[HSE06+D3(BJ)] InGa2TeSe2 in P1, neutral vacant indium site (next to 1 Ga and 3 Se), 36-atom cell, μi = μi(pure element) (remark: doubtful: it includes the strain energy of another functional's geometry): formation energy E_f = 3.16 eV
[PET-OMAD-S (machine-learned potential)] LaCuGa in P-62m: lowest Γ-point phonon frequency excluding acoustic modes (imaginary reported as negative) = 68.24 cm^-1
[EAM (force field)] Fe2Co19Pd9 in P31m, closely spaced dopants: energy of the pair relative to the two isolated defects = 0.021 eV
[HSE06 hybrid DFT] TiIrGe(11-20) surface in P-6m2, thickness t = 10.6 Å: density of states within about 0.2 eV of the Fermi energy = 0.665 states/eV per atom
[HSE06+D3(BJ)] Ta2Te2Se in C2/m, 2D form, layer count 1: work function φ = 4.99 eV
[GGA-PBEsol] Hf2TiN2(001) surface in C2/m, thickness t = 11.3 Å: density of states within about 0.2 eV of the Fermi energy = 0.584 states/eV per atom
[HSE06 hybrid DFT] Sc2RuSn in P4/mmm: ⟨vF⟩ = 6.312 10⁵ m/s
[GGA-PBEsol] MgCoAs(010) surface in Pnma, thickness t = 9.8 Å: density of states within about 0.2 eV of the Fermi energy = 0.650 states/eV per atom
[r2SCAN meta-GGA] HfNiP in P63/mmc, (11-20) surface, 3.7 Å film: surface energy γ = 2.14 J m⁻²
[MS0] TaAsO5, (100) slab, thickness ≈ 10 Å, indices referred to the ordered cell, Se substituted for the outermost O: electron affinity = 4.71 eV
[r2SCAN+SOC] Ti3TaC2 in R-3m: density of states within about 0.4 eV of the Fermi energy = 0.656 states/eV per atom
[HSEsol] BaMg2AuSi(100) surface in I4mm, thickness t = 4.5 Å (remark: doubtful: it includes the strain energy of another functional's geometry): surface energy γ = 0.88 J m⁻²
[r2SCAN meta-GGA] ScIr2Ga4(0001) surface in R-3m, thickness t = 13.8 Å: density of states within about 0.2 eV of the Fermi energy = 0.500 states/eV per atom
[N12-SX] Cs2CrF6(110) surface in Fm-3m, thickness t = 6.3 Å: computed band gap Eg = 3.25 eV
[GGA-PBEsol] Zr4NbC4 in I4/m: density of states within about 0.2 eV of the Fermi energy = 0.464 states/eV per atom, G_VRH = 134.5 GPa, E_VRH = 330.9 GPa, stiffness matrix element C11 = 407.4 GPa, stiffness matrix element C12 = 86.68 GPa, stiffness matrix element C13 = 111.8 GPa
[HSE06 hybrid DFT] In4NAs3 in Amm2, sulfur at the arsenic position (site 1 of 2), sublattice concentration 1/12: density of states within about 0.4 eV of the Fermi energy = 0.067 states/eV per atom